VOBr2 (Immm) by r²SCAN+U+rVV10 -> E_exf 16.3 meV/Å^2, E_exf 53 meV atom⁻¹, IE (monolayer) 6.79 eV, electron affinity of the monolayer 6.44 eV, monolayer total magnetic moment 1 μB per formula unit
NbS2 (R-3m) by r²SCAN+rVV10 -> E_exf 15.3 meV/Å^2, E_exf 50 meV atom⁻¹, exfoliation energy E_exf referenced to a more stable stacking sequence 24.2 meV/Å^2, density of states D(E_F) of the free-standing layer 0.64 per eV per atom, Φ_monolayer 5.45 eV
C4H6DyFO6 (C2/m) by r²SCAN+rVV10 (remark: 4f levels left out) -> E_exf 39.2 meV/Å^2, E_exf 48 meV atom⁻¹, IE (monolayer) 6.87 eV, electron affinity of the monolayer 1.58 eV
HfTiSe4 (P2/m) by r²SCAN+rVV10 -> E_exf 20.2 meV/Å^2, E_exf 78 meV atom⁻¹, IE (monolayer) 5.58 eV, electron affinity of the monolayer 5.41 eV
AsO2 (P-1) by r²SCAN+rVV10 -> E_exf 22.0 meV/Å^2, E_exf 55 meV atom⁻¹, IE (monolayer) 7.05 eV, electron affinity of the monolayer 2.90 eV
ScTeI (Pmmn) by r²SCAN+rVV10 -> E_exf 14.8 meV/Å^2, E_exf 59 meV atom⁻¹, IE (monolayer) 5.49 eV
PtTe5 (Cmmm) by r²SCAN+rVV10 -> E_exf 19.9 meV/Å^2, E_exf 81 meV atom⁻¹, exfoliation energy E_exf referenced to a more stable stacking sequence 24.2 meV/Å^2, density of states D(E_F) of the free-standing layer 0.25 per eV per atom, Φ_monolayer 4.41 eV